HSE06-D3(BJ)//r2SCAN+rVV10 run on a-Ta₂O₅ with a surface OH coverage of 4.7 per nm², reaction O-H* + MoO2Cl2 → O-MoO2Cl* + HCl at a full inhibitor layer of bis(dimethylamino)dimethylsilane (bound by SiMe2(NMe2)2 + H* → SiC4H12N* + C2H7N; 3.1 per nm²), less one molecule per cell,, in-plane cell area 1.27 nm² (remark: not checked against measurements; one patch of a glass that a learned potential made; the slab has a lower form) finished: energy of the transition state with respect to the separated reactants = -0.23 eV, activation barrier from the adsorbed state = 0.33 eV, ΔETS, inhibited minus uninhibited surface, each at its best site = 1.14 eV, adsorbed-product state energy with respect to the isolated reactants = -0.76 eV, net reaction energy with reactants and products at infinite separation = -0.49 eV
RPBE//r2SCAN+rVV10 run on H-covered 4H-SiC(0001) with bilayer steps, reaction SiH2(g) + H* → SiH3* (insertion in a surface bond) at a surface C atom at a step's edge, 2.62 nm² cell (remark: not checked against measurements; a barrierless path may exist; a structure isn't fully relaxed) finished: ETS − E(separated reactants) = 0.90 eV
ωB97M-V//r2SCAN+rVV10 run on a-SiO₂ with a surface OH coverage of 4.1 per nm², reaction O-H* + AlMe2(OiPr) → O-AlMe2* + iPrOH (AlMe2(OiPr) = isopropoxodimethylaluminium) at a full inhibitor layer of bis(dimethylamino)dimethylsilane (bound by SiMe2(NMe2)2 + H* → SiC4H12N* + C2H7N; 2.1 per nm²), in-plane cell area 1.45 nm² (remark: not checked against measurements; one patch of a glass that a learned potential made; the slab has a lower form; the top may be a constrained point on the way into the layer) finished: energy of the transition state with respect to the separated reactants = -0.89 eV
optB88-vdW//r2SCAN+rVV10 run on clean Mo(110) surface, reaction MoO2Cl2 → MoOCl2* + O* at a full inhibitor layer of butylphosphonic acid (bound by BuPO3H2 → PC4H10O3* + ½ H2; 5.9 per nm²), in-plane cell area 1.54 nm² (remark: not checked against measurements; a structure isn't fully relaxed; from a constrained structure, not a true saddle; its electronic state is in doubt; the inhibitors move aside, over an unknown barrier) finished: energy of the transition state with respect to the separated reactants = 4.85 eV, ΔETS, inhibited minus uninhibited surface, each at its best site = 9.48 eV
rev-vdW-DF2//r2SCAN+rVV10 run on clean (001) surface of C54-TiSi₂, reaction Hf(NMe2)4 → C8H23HfN4* + H* (by C-H scission; Hf(NMe2)4 = tetrakis(dimethylamido)hafnium) at a full inhibitor layer of 3-hexyne (bound by hexyne → C6H9* + H*; 2.6 per nm²), in-plane cell area 1.57 nm² (remark: not checked against measurements; the slab has a lower form) finished: energy of the transition state with respect to the separated reactants = 1.08 eV, activation barrier from the adsorbed state = 1.62 eV, ΔETS, inhibited minus uninhibited surface, each at its best site = 3.33 eV
rev-vdW-DF2 on r2SCAN+rVV10 geometries run on P2O5-SiO2 glass with an atomic ratio Si:P of 8:1 (model composition Si₃₂P₄O₇₄), reaction P=O + HF → P(F)-OH of one molecule with one P=O bond, at one 1.46 Å P=O bond of the attacked PO4 unit, selected for low transition-state energy, the doubly bonded O bound to 1 P (remark: barely checked against measurements; the glass is a bond-switching model; other bonds change too; probably about 0.2 eV too low, to judge by coupled cluster on molecules; the highest of 2 saddles) finished: barrier height ΔE‡ relative to the infinitely separated molecule and glass = 0.04 eV, energy barrier relative to the most stable pre-reaction complex at the bond = 0.54 eV
r2SCAN+rVV10 run on amorphous HfO2 with 6.7 OH per nm², reaction O-H* + Ru(EtCp)2 → O-Ru(EtCp)* + EtCpH (Ru(EtCp)2 = bis(ethylcyclopentadienyl)ruthenium) at a full inhibitor layer of acetylacetone (enol) (bound by Hacac + OH* → C5H7O2* + H2O; 3.3 per nm²), less one molecule per cell,, 1.19 nm² cell (remark: not checked against measurements; a higher saddle may lie on the way; from a constrained structure, not a true saddle; one patch of a glass that a learned potential made) finished: energy of the transition state with respect to the separated reactants = 2.27 eV, ΔETS, inhibited minus uninhibited surface, each at its best site = 1.60 eV
r2SCAN+rVV10 run on clean TiN(100) surface, reaction [C2H3O2]* + WCl5 → Cl* + [C2H3O2]WCl4* at a full inhibitor layer of acetic acid (bound by AcOH → C2H3O2* + ½ H2; 5.6 per nm²), in-plane cell area 1.78 nm² (remark: not checked against measurements; an unconfirmed saddle) finished: energy of the transition state with respect to the separated reactants = -0.70 eV
RPBE//r2SCAN+rVV10 run on β-Si₃N₄(0001) surface with 6.0 NH₂ groups and 6.0 NH groups per nm², etch step (*N)2(*NH)Si(SH) + HF(g) + H2O(g) → (*N)2(*NH)SiF + H2O(g) + H2S(g) (HF replacing SH, with H2O as the proton's relay), A_cell = 1.50 nm² (remark: r2SCAN+rVV10 missed its lab check on barriers; a barrierless path may exist; a higher saddle may lie on the way) finished: energy of the transition state with respect to the infinitely separated reactants = 1.39 eV, reverse barrier height measured from the adsorbed product state = 2.44 eV
rev-vdW-DF2//r2SCAN+rVV10 run on Cu₂O(100) with a bridging OH density of 5.6 nm⁻², as a model of the native oxide on Cu, reaction Ru(EtCp)2 → C14H17Ru* + H* (by C-H scission, and then H2O leaves to the gas; Ru(EtCp)2 = bis(ethylcyclopentadienyl)ruthenium) at a full inhibitor layer of bis(dimethylamino)dimethylsilane (bound by SiMe2(NMe2)2 + H* → SiC4H12N* + C2H7N; 1.4 per nm²), in-plane cell area 1.43 nm² (remark: not checked against measurements) finished: energy of the transition state with respect to the separated reactants = 0.93 eV, activation barrier from the adsorbed state = 1.62 eV, ΔETS, inhibited minus uninhibited surface, each at its best site = 0.23 eV, adsorbed-product state energy with respect to the isolated reactants = 0.62 eV, net reaction energy with reactants and products at infinite separation = 1.28 eV
ωB97M-V//r2SCAN+rVV10 run on AlN(0001) with 0.75 ML NH₂ + 0.25 ML NH₃ on the surface Al atoms, reaction N-H* + MoOF4 → N-MoOF3* + HF, in-plane cell area 1.00 nm² (remark: r2SCAN+rVV10 missed its lab check on barriers; an unconfirmed saddle; other bonds change too; the polar slab has an unscreened field; the saddle may be that of another motion) finished: energy of the transition state with respect to the separated reactants = -0.15 eV
r2SCAN+rVV10 run on clean W(110) surface, reaction Mo(CO)6 → Mo(CO)5* + CO* at a full inhibitor layer of acetic acid (bound by AcOH → C2H3O2* + ½ H2; 7.4 per nm²), in-plane cell area 1.48 nm² (remark: not checked against measurements; a structure isn't fully relaxed; from a constrained structure, not a true saddle; the inhibitors move aside, over an unknown barrier) finished: energy of the transition state with respect to the separated reactants = 5.52 eV, activation barrier from the adsorbed state = 5.90 eV, ΔETS, inhibited minus uninhibited surface, each at its best site = 11.12 eV
rev-vdW-DF2//r2SCAN+rVV10 run on clean Ru(0001) surface, reaction [C2F3O2]* + Ru(tmm)(CO)3 → [C2F3O2]Ru(tmm)(CO)2* + CO (Ru(tmm)(CO)3 = tricarbonyl(trimethylenemethane)ruthenium) at a full inhibitor layer of CF3COOH (bound by CF3COOH → C2O2F3* + ½ H2; 6.3 per nm²), in-plane cell area 1.57 nm² (remark: not checked against measurements; a higher saddle may lie on the way; a spectator ligand has slipped on or left its metal) finished: energy of the transition state with respect to the separated reactants = 3.05 eV, activation barrier from the adsorbed state = 3.32 eV
rev-vdW-DF2//r2SCAN+rVV10 run on clean Cu(111) surface, reaction AlMe2(OiPr) → C5H12AlO* + H* (by C-H scission; AlMe2(OiPr) = isopropoxodimethylaluminium) at a full inhibitor layer of butanethiol (bound by BuSH → C4H9S* + ½ H2; 6.1 per nm²), in-plane cell area 1.48 nm² (remark: not checked against measurements; a surface atom is drawn up, over an unknown barrier; from a constrained structure, not a true saddle) finished: energy of the transition state with respect to the separated reactants = 2.82 eV, activation barrier from the adsorbed state = 3.17 eV, ΔETS, inhibited minus uninhibited surface, each at its best site = 3.17 eV
r2SCAN+rVV10 run on Si₂₈B₆P₄O₇₅ model of BPSG with three B and two P for every 14 Si, reaction B-O + H2 → B-H + H-O of one molecule with one B-O bond, at a representative 1.35 Å B–O bond, attacked B coordinated by 3 O, leaving O by 1 B and 1 Si, B–O–Si angle 149° (remark: barely checked against measurements; the glass is a bond-switching model; probably about 0.2 eV too low, to judge by coupled cluster on molecules; the attacked bond doesn't fully break) finished: barrier height ΔE‡ relative to the infinitely separated molecule and glass = 2.13 eV, energy barrier relative to the most stable pre-reaction complex at the bond = 2.24 eV
rev-vdW-DF2//r2SCAN+rVV10 run on amorphous Al2O3 with 7.2 OH per nm², reaction O-[C3H9Si]* + Mo(NMe2)4 → O-Mo(NMe2)3* + [C3H9Si]NMe2 (Mo(NMe2)4 = tetrakis(dimethylamido)molybdenum) at a full inhibitor layer of (dimethylamino)trimethylsilane (bound by SiMe3(NMe2) + H* → SiC3H9* + C2H7N; 2.7 per nm²), 1.11 nm² cell (remark: not checked against measurements; one patch of a glass that a learned potential made; the slab has a lower form) finished: energy of the transition state with respect to the separated reactants = 1.82 eV, activation barrier from the adsorbed state = 2.42 eV, adsorbed-product state energy with respect to the isolated reactants = 1.56 eV, net reaction energy with reactants and products at infinite separation = 0.46 eV